First-principles data

ordered In0.6Ga0.4P0.8As0.2 (space group Imm2), -0.5% isotropic strain within the (001) plane by r2SCAN → cell volume per atom 23.8 Å³ per atom